First-principles data

With HISS, we obtain for a Ga dangling bond (backed by three N) with added SH near the interface of Al2SiO5 on GaN(0001) (at a depth of 0.8 Å in GaN, measured from interface 1 between its Ga face (0001) and Al2SiO5) (remark: one site in one model; the site was built around H, so may be tight; a lower structure may be missing; a nearby site is lower; a lower state of another sort isn't counted; its depth differs with its charge; not checked against measurements) a free-radical SH binding energy (positive for binding), total charge +1 unchanged of -1.08 eV.
With rev-vdW-DF2, we obtain for the band of the bend of NH bonded to two Si (the highest in wavenumber of 3 such; one mode per cell) at the reacting site after the step N-HfCl3* + NH3 → N-HfCl2(NH2)* + HCl (earlier: HfCl4 binds at N-H and loses Cl as HCl) on NH2/NH-terminated β-Si3N4(0001) (6.0 NH2 nm⁻², 6.0 NH nm⁻²) (simulation cell of 1.5 nm²) (remark: such values missed their lab check in r2SCAN+rVV10; the product may have lower forms) a harmonic normal-mode frequency of 1266 cm-1.
Calculations on the reaction chd* → cyclo[CH2CHCHCHCHCH]* + H* on Rh(111) precovered with 1.9 (Cp) per nm² (1.57 nm² cell, chd: 1,3-cyclohexadiene) with r2SCAN+rVV10//rev-vdW-DF2 (remark: the same calculation in rev-vdW-DF2 missed its lab check on clean surfaces' barriers; the slab's lower magnetic state isn't used) yield an activation energy from the adsorbed reactant of 0.32 eV.
Calculations on an N vacancy near the interface of pseudomorphic Al0.5Ga0.5N on GaN(0001) (6.0 Å into the Al0.5Ga0.5N from interface 1, the Ga face, (0001), of GaN against Al0.5Ga0.5N, at a site bonded to 2 Al + 2 Ga) with HISS (remark: one site in one model; the same calculation in HSE06 missed its lab check) yield an effective correlation energy U_eff at charge state +2 of -0.15 eV, an effective correlation energy U_eff at charge state +1 of 2.82 eV and an effective correlation energy U_eff at charge state 0 of 0.31 eV.